Computed values

Crystal  Space group  System  Functional  Result
4H-SiC  P63mc  Be on C's site, 4H polytype, charge +3, spin 1/2, on the quasi-cubic site of C, about C1 symmetry, nucleus: C with 4 Si at 1.84 to 1.90 Å, 3.64 Å from the atom with the most spin  PBEsol on HSE06 geometries  isotropic HFCC for ¹³C 13.8 MHz; ¹³C anisotropic hyperfine parameter b (A∥ = a + 2b) 2.63 MHz; local spin population from Voronoi analysis 0.027 electrons
C  Fd-3m  Fe on C's site, charge -1, spin 1/2, about C3v symmetry, nucleus: C with 4 C at 1.52 to 1.55 Å, 3.84 Å from the atom with the most spin, mean of 3 alike  HSE06  isotropic HFCC for ¹³C 22.1 MHz; ¹³C anisotropic hyperfine parameter b (A∥ = a + 2b) 1.76 MHz; local spin population from Voronoi analysis 0.015 electrons; local s-channel spin population (PAW-sphere projection) 0.003 electrons; site-projected net spin of p character (PAW sphere) 0.008 electrons